Calculated properties

DFT (r2SCAN) run on Mg8PtAu2 (space group C2/m) finished: Pt 5d contribution to N(EF) in states per eV per Pt atom = 0.15, Au 5d contribution to N(EF) in states per eV per Au atom = 0.033
r²SCAN+rVV10 run on Ba2 Ga1 Sc1 Te5 (space group Cmc21) finished: effective mass of holes in the b direction = 0.51 mₑ, hole eff. mass (c direction) = 1.2 mₑ, mh* (∥ a) = 1.4 mₑ
r²SCAN+rVV10 run on C12H20F2GeN2O2 (space group C2/c) finished: cell volume per atom = 8.2 Å³/atom
DFT (r2SCAN) run on Y2Ni2Zn (space group Immm) finished: bulk modulus B = 93 GPa